First-principles data

Calculations on MgMn2SSe2 (Imm2) with DFT (r2SCAN) (remark: not the ground state) yield a conduction-band effective mass of 1.85 m_e.

With DFT (r2SCAN), we obtain for RaSnCl6 (R-3) a heat of formation of -1.80 eV/atom.